{"compound": "W3Zn2CdMg6", "space_group": "Fmmm", "method": "PBEsol", "remark": "without LO-TO splitting", "maximum zone-center phonon frequency (no LO-TO splitting) [cm⁻¹]": 347}
{"compound": "W4STe7", "space_group": "P3m1, No. 156", "method": "r2SCAN+rVV10", "remark": "without LO-TO splitting", "maximum zone-center phonon frequency (no LO-TO splitting) [cm⁻¹]": 372}
{"compound": "Sc3InO6", "space_group": "P-3m1, No. 164", "method": "SevenNet-l3i5 (machine-learned potential)", "remark": "without LO-TO splitting", "maximum zone-center phonon frequency (no LO-TO splitting) [cm⁻¹]": 598}
{"compound": "Cs2LiGaF6", "space_group": "Fm-3m, No. 225", "method": "PBEsol", "remark": "without LO-TO splitting", "maximum zone-center phonon frequency (no LO-TO splitting) [cm⁻¹]": 463}